Relaxed structures from a DFT study of interstitial C near the interface of nitrided SiO2 on the polar faces of 4H-SiC

They can include metastable forms and reference structures, such as a clean host or a free molecule. Learned potentials proposed many of the starting structures, and made any amorphous part.

A periodic cell (C84H3N13O62Si122, charge -1, net moment 1 μB), relaxed in HSE06:
284
Lattice="11.0972 0 0 -0.4268 11.089 0 -0.4669 -0.38 26.8402" pbc="T T T"
C 8.002 0.715 0.564
C 2.042 2.072 0.732
C 3.294 7.296 0.694
C 0.208 7.95 0.68
C 10.143 2.95 0.824
C 6.343 6.523 0.756
C 1.226 5.066 0.885
N 8.383 8.794 0.907
N 5.416 9.575 0.889
N 10.555 10.978 0.92
N 5.018 1.386 0.951
N 7.106 3.616 0.998
N 4.206 4.292 0.997
N 9.255 5.828 1.027
N 2.461 10.258 0.962
Si 9.742 1.143 1.33
Si 5.034 7.861 1.296
Si 2 8.556 1.34
Si 10.056 9.294 1.313
Si 7.115 10.017 1.274
Si 1.589 0.333 1.378
Si 6.693 1.911 1.375
Si 3.771 2.598 1.387
Si 0.778 3.341 1.449
Si 2.956 5.524 1.444
Si 8.054 7.082 1.416
Si 4.15 10.766 1.385
Si 8.787 4.143 1.457
Si 5.853 4.786 1.457
Si -0.152 6.255 1.478
C 9.697 1.142 3.23
C 5.003 7.778 3.207
C 2.001 8.502 3.236
C 10.137 9.244 3.223
C 7.142 10.037 3.197
C 1.589 0.388 3.263
C 6.723 1.864 3.261
C 3.724 2.599 3.277
C 0.758 3.341 3.312
C 8.844 4.094 3.319
C 5.868 4.835 3.32
C 2.893 5.57 3.309
C -0.109 6.294 3.328
C 7.989 7.062 3.289
C 4.153 10.741 3.265
Si 6.289 0.147 3.89
Si 3.298 0.877 3.906
Si 0.312 1.612 3.903
Si 8.421 2.36 3.908
Si 5.437 3.096 3.916
Si 2.465 3.836 3.932
Si 10.56 4.568 3.94
Si 7.57 5.334 3.939
Si 4.593 6.069 3.92
Si 1.601 6.792 3.92
Si 9.702 7.543 3.917
Si 6.71 8.304 3.868
Si 3.72 9.011 3.871
Si 0.734 9.747 3.884
Si 8.851 10.495 3.859
C 6.291 0.144 5.783
C 3.302 0.879 5.794
C 0.313 1.615 5.791
C 8.426 2.357 5.795
C 5.44 3.098 5.8
C 2.458 3.838 5.811
C 10.564 4.573 5.816
C 7.574 5.326 5.815
C 4.59 6.066 5.803
C 1.6 6.795 5.804
C 9.704 7.54 5.801
C 6.709 8.286 5.769
C 3.725 9.008 5.77
C 0.742 9.746 5.777
C 8.851 10.49 5.761
Si 1.596 0.382 6.413
Si 9.705 1.121 6.412
Si 6.72 1.867 6.421
Si 3.734 2.603 6.428
Si 0.748 3.34 6.43
Si 8.851 4.086 6.426
Si 5.866 4.827 6.429
Si 2.883 5.566 6.431
Si -0.111 6.305 6.428
Si 7.994 7.054 6.423
Si 5.009 7.788 6.416
Si 2.022 8.519 6.42
Si 10.132 9.265 6.412
Si 7.143 10.003 6.405
Si 4.156 10.733 6.41
C 1.6 0.382 8.291
C 9.707 1.121 8.291
C 6.72 1.872 8.301
C 3.736 2.604 8.305
C 0.748 3.341 8.308
C 8.852 4.088 8.298
C 5.867 4.824 8.309
C 2.882 5.561 8.308
C -0.111 6.306 8.304
C 7.997 7.049 8.307
C 5.009 7.781 8.297
C 2.022 8.518 8.304
C 10.135 9.267 8.294
C 7.143 9.998 8.288
C 4.158 10.732 8.295
Si -0.101 -0.102 8.936
Si 7.997 0.634 8.924
Si 5.014 1.369 8.933
Si 2.032 2.099 8.934
Si 10.126 2.852 8.92
Si 7.153 3.599 8.945
Si 4.162 4.33 8.948
Si 1.172 5.077 8.939
Si 9.283 5.809 8.943
Si 6.287 6.551 8.94
Si 3.303 7.285 8.945
Si 0.31 8.03 8.942
Si 8.429 8.778 8.932
Si 5.436 9.498 8.935
Si 2.449 10.241 8.94
C -0.094 -0.096 10.825
C 7.992 0.634 10.802
C 5.016 1.367 10.814
C 2.038 2.094 10.814
C 10.124 2.85 10.79
C 7.167 3.605 10.836
C 4.171 4.329 10.835
C 1.171 5.077 10.817
C 9.287 5.811 10.832
C 6.29 6.549 10.826
C 3.297 7.277 10.831
C 0.3 8.032 10.828
C 8.431 8.786 10.815
C 5.43 9.483 10.825
C 2.449 10.234 10.828
Si 9.707 1.13 11.42
Si 6.722 1.878 11.432
Si 0.739 3.332 11.384
Si 8.005 7.057 11.428
Si 7.132 10.002 11.435
Si 4.159 10.726 11.441
Si 1.612 0.379 11.491
Si 3.74 2.602 11.451
Si 8.887 4.087 11.485
Si 5.882 4.826 11.47
Si 2.877 5.551 11.475
Si -0.108 6.306 11.483
Si 4.998 7.754 11.481
Si 2.006 8.505 11.459
Si 10.135 9.283 11.466
C 0.737 3.307 13.196
C 9.689 1.129 13.279
C 6.721 1.891 13.296
C 3.755 2.598 13.329
C 8.008 7.074 13.279
C 1.996 8.487 13.318
C 7.111 10.006 13.31
C 4.158 10.712 13.32
C 1.63 0.36 13.423
C 8.924 4.093 13.42
C 5.915 4.834 13.369
C 2.876 5.516 13.355
C -0.113 6.325 13.375
C 4.983 7.726 13.394
C 10.123 9.318 13.365
Si 6.271 0.164 13.917
Si 0.306 1.627 13.91
Si 8.439 2.365 13.927
Si 2.388 3.761 13.915
Si 7.643 5.365 13.931
Si 9.687 7.598 13.948
Si 6.704 8.272 13.944
Si 3.691 8.984 13.913
Si 8.796 10.531 13.927
Si 3.352 0.881 13.963
Si 5.461 3.125 13.974
Si -0.372 4.559 14.022
Si 4.566 5.968 14.031
Si 1.607 6.748 14.051
Si 0.746 9.712 14.051
H 6.711 8.294 15.42
O 7.78 5.578 15.54
O 3.481 8.957 15.522
O 3.643 0.971 15.583
O 8.408 2.172 15.56
O 8.539 10.721 15.556
N 6.302 0.409 15.655
N 5.389 3.096 15.74
C 1.776 3.892 15.654
C 0.586 4.524 15.731
O 4.555 5.648 15.667
N 9.487 7.797 15.651
N 1.641 6.833 15.772
N 0.757 9.436 15.785
Si 7.923 0.737 16.169
Si 5.054 1.453 16.258
Si 2.131 8.395 16.275
H 2.408 3.938 16.529
Si 8.726 6.498 16.5
Si 5.023 4.486 16.724
Si -0.534 8.697 16.68
Si 0.435 5.939 17.026
O 9.854 5.586 17.152
O 7.774 7.201 17.588
O 0.148 7.556 17.588
O 7.884 0.82 17.75
O 6.083 5.197 17.727
O 2.678 8.436 17.786
O 9.913 9.618 17.847
O 4.873 1.467 17.872
O 3.973 3.895 17.862
Si 6.694 6.465 18.517
O 1.063 5.522 18.554
Si 3.962 2.521 18.724
O 0.103 0.724 18.917
O 2.454 1.964 18.878
O 5.609 7.608 18.867
Si 7.569 0.295 19.232
O 1.846 10.403 19.203
Si 9.972 10.424 19.227
Si 2.358 8.868 19.285
O 5.913 10.325 19.289
Si 1.615 0.757 19.506
O 8.466 10.624 19.703
O 7.453 5.919 19.827
Si 5.338 8.887 19.812
Si 0.642 6.332 19.907
O 1.351 7.812 19.987
O 7.421 1.638 20.119
O 10.108 6.229 20.101
O 3.757 8.954 20.095
O 4.546 2.651 20.218
O -0.429 9.839 20.612
O 8.847 3.883 20.733
Si 8.771 5.519 20.662
O 1.451 0.864 21.134
O 6.067 8.552 21.207
Si 7.885 2.691 21.262
O 1.167 5.683 21.333
Si 5.097 2.555 21.723
O 6.501 3.358 21.802
Si 0.201 10.726 21.828
O 5.449 1.045 22.212
O 8.523 6.041 22.171
O 7.631 10.431 22.166
O 8.615 1.875 22.467
Si 6.618 9.238 22.534
O 10.533 0.153 22.774
O 3.987 3.092 22.751
O 1.24 9.963 22.816
Si 1.282 5.786 22.927
Si 8.967 0.381 22.988
Si 7.732 6.574 23.444
O 2.332 6.91 23.434
O 7.385 8.133 23.376
O 5.413 9.846 23.418
O 1.836 4.373 23.467
Si 5.301 0.255 23.614
O 6.383 5.707 23.672
O -0.088 6.115 23.722
O 3.739 0.201 23.929
Si 3.172 3.672 24.003
Si 2.025 10.366 24.174
O 8.605 0.069 24.556
O 4.566 7.323 24.681
O 6.13 0.946 24.844
O 4.178 4.694 24.752
Si 5.278 5.872 24.824
O 8.644 6.507 24.761
Si 2.967 7.514 24.779
O 2.52 9.039 24.926
O 2.629 2.567 25.057
Si 10.136 6.057 25.078
O 1.517 0.149 25.154
O -0.048 2.173 25.237
O 8.284 2.404 25.38
Si 7.608 0.908 25.532
O 10.01 4.487 25.494
Si 1.432 1.673 25.694
Si 9.751 2.933 25.849
O 2.538 6.71 26.134
O -0.309 7.155 26.123
O 6.091 5.874 26.215
H 0.799 4.69 26.636

A periodic cell (C84H3N13O62Si122, charge -2), relaxed in HSE06:
284
Lattice="11.0972 0 0 -0.4268 11.089 0 -0.4669 -0.38 26.8402" pbc="T T T"
C 8.005 0.72 0.559
C 2.046 2.079 0.73
C 3.294 7.302 0.705
C 0.208 7.961 0.692
C 10.146 2.954 0.822
C 6.345 6.532 0.761
N 5.022 1.395 0.944
C 1.228 5.075 0.882
N 8.387 8.802 0.903
N 5.42 9.582 0.884
N 10.558 10.986 0.916
N 7.111 3.626 0.99
N 4.21 4.301 0.992
N 9.261 5.838 1.022
N 2.464 10.266 0.958
Si 9.745 1.149 1.333
Si 5.037 7.869 1.302
Si 2.002 8.566 1.347
Si 10.058 9.304 1.322
Si 7.118 10.023 1.276
Si 1.592 0.34 1.38
Si 6.697 1.921 1.373
Si 3.777 2.606 1.387
Si 0.781 3.349 1.448
Si 2.959 5.53 1.449
Si 8.059 7.091 1.419
Si 4.154 10.775 1.385
Si 8.791 4.152 1.457
Si 5.858 4.794 1.46
Si -0.148 6.265 1.486
C 9.7 1.151 3.225
C 5.008 7.788 3.205
C 2.004 8.513 3.235
C 10.14 9.256 3.222
C 7.147 10.047 3.192
C 1.593 0.397 3.258
C 6.729 1.875 3.254
C 3.728 2.608 3.271
C 0.763 3.35 3.306
C 8.85 4.104 3.313
C 5.874 4.844 3.316
C 2.898 5.579 3.307
C -0.105 6.303 3.328
C 7.994 7.071 3.285
C 4.158 10.751 3.259
Si 6.295 0.158 3.889
Si 3.302 0.886 3.905
Si 0.316 1.623 3.903
Si 8.426 2.37 3.909
Si 5.441 3.105 3.916
Si 2.469 3.844 3.932
Si 10.565 4.577 3.943
Si 7.576 5.343 3.94
Si 4.598 6.078 3.921
Si 1.606 6.802 3.921
Si 9.706 7.553 3.921
Si 6.716 8.314 3.869
Si 3.725 9.022 3.872
Si 0.738 9.758 3.887
Si 8.855 10.507 3.863
C 6.3 0.156 5.774
C 3.307 0.889 5.785
C 0.318 1.627 5.782
C 8.434 2.37 5.79
C 5.446 3.109 5.793
C 2.462 3.848 5.803
C 10.57 4.584 5.812
C 7.583 5.338 5.81
C 4.597 6.076 5.796
C 1.606 6.806 5.797
C 9.71 7.552 5.797
C 6.718 8.298 5.762
C 3.732 9.02 5.762
C 0.746 9.759 5.772
C 8.858 10.503 5.757
Si 1.599 0.396 6.414
Si 9.712 1.134 6.418
Si 6.727 1.879 6.422
Si 3.737 2.612 6.426
Si 0.753 3.35 6.434
Si 8.86 4.097 6.433
Si 5.875 4.839 6.428
Si 2.889 5.576 6.429
Si -0.104 6.317 6.429
Si 8.001 7.065 6.428
Si 5.017 7.8 6.413
Si 2.028 8.532 6.417
Si 10.138 9.278 6.416
Si 7.151 10.015 6.407
Si 4.165 10.747 6.406
C 1.602 0.4 8.281
C 9.716 1.134 8.29
C 6.73 1.887 8.292
C 3.738 2.614 8.291
C 0.754 3.351 8.302
C 8.863 4.101 8.298
C 5.878 4.837 8.297
C 2.889 5.572 8.294
C -0.104 6.319 8.296
C 8.007 7.06 8.306
C 5.021 7.794 8.283
C 2.03 8.534 8.288
C 10.141 9.28 8.289
C 7.153 10.01 8.281
C 4.172 10.749 8.278
Si -0.094 -0.091 8.948
Si 8.004 0.647 8.928
Si 5.021 1.39 8.927
Si 2.034 2.113 8.947
Si 10.137 2.862 8.935
Si 7.163 3.613 8.947
Si 4.173 4.337 8.933
Si 1.177 5.086 8.939
Si 6.295 6.564 8.942
Si 3.315 7.3 8.93
Si 0.318 8.044 8.94
Si 8.438 8.79 8.937
Si 5.445 9.512 8.931
Si 2.459 10.265 8.922
Si 9.294 5.822 8.951
C -0.088 -0.09 10.83
C 8 0.649 10.792
C 5.023 1.398 10.799
C 2.038 2.108 10.823
C 10.133 2.861 10.798
C 7.177 3.624 10.83
C 4.187 4.333 10.8
C 1.177 5.084 10.802
C 9.304 5.825 10.836
C 6.298 6.563 10.824
C 3.312 7.293 10.799
C 0.313 8.049 10.816
C 8.44 8.795 10.815
C 5.44 9.5 10.811
C 2.464 10.271 10.78
Si 6.732 1.895 11.428
Si 0.743 3.338 11.432
Si 2.896 5.553 11.422
Si 8.015 7.066 11.432
Si 2.032 8.551 11.407
Si 7.142 10.019 11.431
Si 4.166 10.757 11.41
Si 1.613 0.391 11.522
Si 9.722 1.14 11.453
Si 3.737 2.623 11.458
Si 8.899 4.098 11.49
Si 5.879 4.837 11.47
Si -0.078 6.322 11.49
Si 5.002 7.771 11.481
Si 10.146 9.291 11.481
C 0.731 3.319 13.236
C 2.038 8.558 13.227
C 9.693 1.131 13.282
C 6.727 1.914 13.287
C 3.738 2.629 13.344
C 2.904 5.51 13.255
C 8.014 7.073 13.286
C 7.124 10.015 13.301
C 4.179 10.767 13.265
C 1.634 0.354 13.413
C 8.922 4.108 13.42
C 5.891 4.853 13.36
C -0.06 6.351 13.386
C 4.985 7.754 13.397
C 10.125 9.303 13.391
Si 6.279 0.182 13.885
Si 3.334 0.892 13.941
Si 8.459 2.36 13.924
Si 2.366 3.826 13.903
Si 7.614 5.358 13.908
Si 1.75 6.823 13.944
Si 6.71 8.287 13.934
Si 3.718 9.059 13.885
Si 8.813 10.55 13.931
Si 5.457 3.138 13.969
Si -0.376 4.58 14.022
Si 9.706 7.567 13.951
Si 0.773 9.703 14.03
Si 4.519 6.006 14.061
Si 0.311 1.618 14.185
H 6.734 8.307 15.41
O 7.705 5.531 15.533
N 2.346 6.915 15.478
O 3.575 9.297 15.495
N 6.301 0.388 15.629
O 3.628 0.997 15.563
O 8.386 2.165 15.562
O 8.531 10.689 15.57
N 5.41 3.059 15.743
C 1.744 4.138 15.668
O 4.66 5.599 15.676
N 9.512 7.635 15.685
N 0.822 9.254 15.749
C 0.475 4.581 15.781
Si 7.916 0.72 16.146
Si 5.051 1.418 16.229
Si 2.368 8.4 16.158
H 2.381 4.206 16.536
Si 8.593 6.447 16.519
Si -0.375 8.421 16.641
Si 5.037 4.428 16.727
Si 0.056 5.527 17.314
O 0.338 7.138 17.341
O 9.518 5.444 17.407
O 7.633 7.212 17.561
O 7.855 0.783 17.735
O 2.732 8.427 17.739
O 3.94 3.831 17.842
O 6.061 5.112 17.803
O 4.855 1.408 17.851
O 10.166 9.211 17.961
Si 6.625 6.429 18.537
Si 3.908 2.441 18.674
O 2.397 1.863 18.8
O 0.771 5.186 18.774
O 0.042 0.54 18.856
O 5.518 7.538 18.913
Si 7.583 0.171 19.183
Si 2.344 8.781 19.23
Si 9.992 10.2 19.201
O 1.792 10.3 19.212
O 5.866 10.269 19.282
Si 1.555 0.661 19.437
O 8.436 10.354 19.523
Si 5.278 8.844 19.824
O 7.415 5.949 19.861
O 1.323 7.673 19.859
Si 0.559 6.239 20.008
O 7.521 1.487 20.13
O 3.697 8.889 20.121
O 4.448 2.556 20.198
O 10.035 6.282 20.213
O 8.81 3.848 20.679
Si 8.708 5.487 20.688
O -0.47 9.749 20.668
O 1.384 0.829 21.063
Si 7.878 2.629 21.215
O 6.018 8.545 21.223
O 1.13 5.654 21.416
Si 5.052 2.513 21.681
O 6.468 3.298 21.687
Si 0.174 10.704 21.817
O 7.653 10.416 22.122
O 5.421 1.022 22.213
O 8.483 5.916 22.228
O 8.59 1.877 22.477
Si 6.632 9.233 22.517
O 3.983 3.102 22.735
O 10.525 0.164 22.772
O 1.235 9.976 22.811
Si 8.955 0.378 22.976
Si 1.259 5.768 23.003
O 7.418 8.115 23.327
O 5.463 9.851 23.443
O 1.818 4.355 23.528
Si 7.713 6.549 23.462
O 2.32 6.896 23.461
Si 5.307 0.245 23.624
O 6.348 5.711 23.68
O -0.114 6.122 23.765
O 3.747 0.171 23.945
Si 3.178 3.656 24.01
Si 2.013 10.364 24.176
O 8.578 0.05 24.536
O 4.551 7.33 24.694
O 6.125 0.962 24.845
O 4.168 4.689 24.761
Si 5.256 5.875 24.84
O 8.609 6.508 24.791
Si 2.953 7.515 24.799
O 2.488 9.034 24.932
O 2.656 2.534 25.053
Si 10.102 6.061 25.116
O 1.505 0.15 25.151
O -0.034 2.19 25.234
O 8.298 2.389 25.37
Si 7.607 0.902 25.531
O 9.989 4.486 25.502
Si 1.438 1.672 25.699
Si 9.754 2.929 25.853
O 2.529 6.708 26.146
O -0.327 7.165 26.137
O 6.081 5.879 26.218
H 0.803 4.702 26.634

A periodic cell (C83H3N13O62Si122), relaxed in r2SCAN:
283
Lattice="11.0972 0 0 -0.4268 11.089 0 -0.4669 -0.38 26.8402" pbc="T T T"
C 7.978 0.728 0.551
C 2.015 2.095 0.735
C 3.272 7.32 0.72
C 0.191 7.987 0.714
C 10.116 2.971 0.811
C 6.332 6.553 0.774
N 4.989 1.42 0.935
C 1.197 5.097 0.885
N 8.358 8.824 0.905
N 5.387 9.606 0.882
N 10.528 11.01 0.917
N 7.081 3.65 0.98
N 4.175 4.325 0.993
N 9.236 5.866 1.022
N 2.43 10.291 0.961
Si 9.713 1.172 1.329
Si 5.012 7.892 1.296
Si 1.976 8.591 1.347
Si 10.028 9.329 1.319
Si 7.087 10.046 1.271
Si 1.559 0.365 1.384
Si 6.668 1.942 1.354
Si 3.742 2.629 1.382
Si 0.747 3.37 1.443
Si 8.763 4.175 1.442
Si 8.035 7.116 1.426
Si 4.12 10.801 1.376
Si 5.826 4.817 1.452
Si 2.925 5.553 1.452
Si -0.175 6.29 1.491
C 9.661 1.181 3.232
C 4.972 7.818 3.211
C 1.968 8.545 3.245
C 10.102 9.288 3.232
C 7.107 10.076 3.199
C 1.553 0.428 3.27
C 6.689 1.904 3.251
C 3.688 2.638 3.277
C 0.722 3.379 3.311
C 8.812 4.132 3.312
C 5.834 4.873 3.319
C 2.857 5.607 3.316
C -0.142 6.332 3.339
C 7.961 7.102 3.297
C 4.118 10.783 3.261
Si 6.252 0.189 3.887
Si 3.261 0.918 3.909
Si 0.274 1.654 3.908
Si 8.383 2.401 3.906
Si 5.399 3.134 3.914
Si 2.427 3.874 3.935
Si 10.524 4.607 3.944
Si 7.537 5.373 3.937
Si 4.558 6.109 3.919
Si 1.567 6.835 3.925
Si 9.67 7.586 3.925
Si 6.678 8.345 3.869
Si 3.687 9.056 3.872
Si 0.698 9.792 3.893
Si 8.813 10.539 3.866
C 6.245 0.194 5.786
C 3.254 0.928 5.802
C 0.267 1.667 5.803
C 8.38 2.406 5.802
C 5.391 3.144 5.805
C 2.41 3.887 5.819
C 10.521 4.622 5.825
C 7.533 5.374 5.818
C 4.545 6.117 5.805
C 1.557 6.849 5.812
C 9.665 7.592 5.811
C 6.669 8.339 5.772
C 3.682 9.063 5.776
C 0.697 9.803 5.792
C 8.807 10.544 5.774
Si 1.548 0.44 6.431
Si 9.659 1.176 6.428
Si 6.669 1.914 6.425
Si 3.681 2.65 6.436
Si 0.703 3.389 6.443
Si 8.809 4.133 6.433
Si 5.82 4.878 6.422
Si 2.835 5.618 6.433
Si -0.152 6.357 6.434
Si 7.95 7.107 6.42
Si 4.965 7.844 6.412
Si 1.977 8.577 6.423
Si 10.087 9.32 6.421
Si 7.097 10.057 6.41
Si 4.11 10.789 6.417
C 1.543 0.455 8.324
C 9.658 1.185 8.321
C 6.659 1.925 8.311
C 3.666 2.658 8.322
C 0.696 3.398 8.33
C 8.804 4.141 8.312
C 5.81 4.883 8.299
C 2.824 5.622 8.315
C -0.161 6.364 8.316
C 7.944 7.112 8.306
C 4.959 7.849 8.293
C 1.969 8.589 8.312
C 10.083 9.331 8.309
C 7.091 10.063 8.301
C 4.104 10.799 8.312
Si 7.943 0.699 8.941
Si 7.091 3.655 8.93
Si 4.105 4.381 8.933
Si 9.224 5.873 8.933
Si 6.231 6.614 8.925
Si 3.253 7.355 8.929
Si 0.256 8.094 8.943
Si 8.375 8.842 8.936
Si 5.382 9.567 8.941
Si -0.155 -0.041 8.964
Si 4.947 1.44 8.956
Si 1.964 2.171 8.991
Si 10.086 2.915 8.956
Si 1.113 5.125 8.954
Si 2.394 10.318 8.951
C 7.936 0.712 10.829
C 7.086 3.667 10.809
C 4.102 4.383 10.807
C 1.105 5.131 10.848
C 9.216 5.88 10.818
C 6.224 6.618 10.812
C 3.246 7.358 10.809
C 0.244 8.101 10.839
C 8.372 8.857 10.827
C 5.371 9.569 10.838
C 2.388 10.328 10.847
C -0.155 -0.033 10.87
C 4.929 1.459 10.854
C 1.946 2.179 10.919
C 10.082 2.926 10.851
Si 6.648 1.954 11.439
Si 8.79 4.153 11.442
Si 5.796 4.888 11.426
Si 2.838 5.616 11.41
Si 7.934 7.127 11.412
Si 1.962 8.595 11.424
Si 9.65 1.202 11.462
Si 3.646 2.703 11.533
Si 0.671 3.428 11.549
Si -0.181 6.367 11.456
Si 4.945 7.833 11.466
Si 10.075 9.343 11.49
Si 7.077 10.077 11.451
Si 4.098 10.818 11.461
Si 1.543 0.442 11.56
C 2.851 5.633 13.238
C 9.643 1.211 13.329
C 6.638 1.97 13.303
C 8.768 4.166 13.326
C 5.789 4.899 13.305
C -0.189 6.388 13.35
C 7.927 7.135 13.267
C 1.967 8.597 13.281
C 7.066 10.085 13.333
C 4.095 10.827 13.347
C 4.939 7.824 13.383
C 10.058 9.362 13.422
C 1.547 0.42 13.542
C 3.618 2.748 13.457
C 0.634 3.452 13.498
Si 7.476 5.414 13.832
Si 1.576 6.844 13.803
Si 6.223 0.245 13.934
Si 8.35 2.445 13.917
Si 9.604 7.633 13.935
Si 3.671 9.092 13.895
Si 3.278 0.989 14.045
Si 5.373 3.208 13.988
Si 4.518 6.076 14.014
Si 6.653 8.35 13.958
Si 8.749 10.602 13.963
Si 0.227 1.692 14.063
Si 10.424 4.703 14.051
Si 0.69 9.709 14.102
Si 2.295 4.113 14.158
H 6.676 8.348 15.436
H 0.149 1.675 15.546
O 7.519 5.556 15.457
N 2.01 6.673 15.453
O 3.518 9.063 15.531
O 8.361 2.258 15.556
O 8.529 10.774 15.602
N 6.292 0.468 15.676
O 3.614 1.033 15.667
N 5.364 3.159 15.745
O 10.022 4.918 15.683
O 4.651 5.761 15.655
N 9.445 7.575 15.664
C 1.971 5.172 15.788
N 0.774 9.084 15.8
Si 7.911 0.814 16.183
Si 8.893 6.018 16.178
Si 2.28 8.224 16.154
Si 5.06 1.521 16.286
Si 4.959 4.534 16.721
Si -0.46 8.236 16.695
Si 1.12 5.56 17.264
O 0.174 6.874 17.392
O 8.499 6.136 17.724
O 2.609 8.017 17.704
O 7.945 0.917 17.763
O 3.886 3.888 17.838
O 6.048 5.145 17.777
O 4.982 1.532 17.906
O 10.119 9.007 18.021
Si 7.052 6.186 18.477
O 6.373 7.67 18.542
O 0.365 0.268 18.736
Si 3.98 2.526 18.729
O 2.554 1.752 18.85
O 1.224 5.164 18.841
Si 7.712 0.247 19.202
Si 2.585 8.569 19.215
O 2.196 10.14 19.25
Si 10.121 10.091 19.208
O 6.046 10.276 19.209
Si 1.818 0.458 19.446
O 8.615 10.496 19.526
Si 5.701 8.724 19.584
O 4.107 8.464 19.738
O 7.486 5.757 19.968
O 1.501 7.594 19.955
O 10.19 6.094 20.149
Si 0.725 6.152 20.083
O 7.576 1.515 20.189
O 4.527 2.746 20.229
O -0.359 9.602 20.658
O 8.962 3.774 20.831
Si 8.844 5.403 20.773
O 1.535 0.632 21.048
O 6.308 8.427 21.044
Si 7.953 2.6 21.332
O 1.216 5.563 21.501
Si 5.108 2.58 21.722
O 6.559 3.307 21.791
Si 0.258 10.566 21.831
O 5.421 1.04 22.135
O 7.709 10.382 22.109
O 8.62 5.976 22.26
Si 6.68 9.176 22.409
O 8.647 1.809 22.567
O 10.592 0.087 22.723
O 4.024 3.128 22.781
O 1.269 9.84 22.868
Si 9.028 0.297 23.006
Si 1.316 5.756 23.091
O 5.384 9.777 23.165
O 7.391 8.106 23.343
Si 5.313 0.183 23.503
Si 7.758 6.555 23.477
O 2.366 6.92 23.476
O 1.865 4.365 23.67
O 6.412 5.677 23.68
O -0.078 6.128 23.796
O 3.759 0.154 23.873
Si 3.236 3.643 24.089
Si 2.054 10.332 24.204
O 8.664 -0.033 24.569
O 6.179 0.811 24.743
O 4.607 7.31 24.708
O 4.249 4.659 24.833
O 8.634 6.552 24.817
Si 3.011 7.515 24.825
Si 5.325 5.86 24.853
O 2.586 9.044 25.001
O 1.527 0.137 25.146
O 2.707 2.491 25.095
Si 10.114 6.062 25.136
O -0.031 2.181 25.223
O 8.292 2.336 25.342
Si 7.629 0.834 25.5
O 9.956 4.476 25.482
Si 1.441 1.661 25.701
Si 9.738 2.913 25.831
O 2.539 6.686 26.144
O -0.307 7.171 26.148
O 6.158 5.9 26.23
H 0.779 4.723 26.635
